DFT results

- LaCo2GeSb (space group P4/nmm): r²SCAN formation energy -0.53 eV per atom